Computed values

tetragonal Ge1 O4 Zr1 (I4₁/amd) (temp. 600 K) was studied in r2SCAN, where its lattice thermal conductivity (a) equals 6.5 W/(m K), its lattice thermal conductivity (b) equals 6.5 W/(m K) and its lattice thermal conductivity (c) equals 7.6 W/(m K).